According to LAK on r²SCAN geometries, a Zn atom (bonded to 4 O; 3.95 Å from the defect) at an O vacancy holding one H (charge -1; as H on metal; the missing O was bonded to 2 Ga and 1 Zn; nearest metals Ga at 1.6 Å, Zn at 1.7 Å, Ga at 2.1 Å, Ga at 3.1 Å and Zn at 3.5 Å) in a-InGaZnO4 obtained at a quenching rate of 3 K ps⁻¹ (remark: such values missed their lab check; a learned potential made the glass; it may ionize in a larger cell; metals trap two of the electrons, and in HSE06 such forms are almost never as stable as charge +1) has a quadrupole coupling C_Q of ⁶⁷Zn of 37.6 MHz.